First-principles data

r2SCAN+rVV10 gives Cs2NaAmCl6 elpasolite a net magnetic moment of 0.6 μB per atom.